Calculated properties

DD-PBE0 + transition-state theory with r2SCAN prefactors predicts that H_i in a-In-Zn-O (In:Zn = 5:1) (number of atoms: 174, sample index: 4) (remark: a learned potential made the glass; the activation energy is too high, to judge by measurements) has a log10 of the diffusivity's Arrhenius prefactor in cm²/s (charge +1, 100 to 400 °C) of -2.2.